DFT results

amorphous HfO₂ surface with an OH density of 6.7 nm⁻², reaction O-H* + GeCl4 → O-GeCl3* + HCl, 1.19 nm² supercell / r2SCAN+rVV10 (remark: one patch of a glass that a learned potential made) / length of the new Ge-O bond in the product: 1.73 Å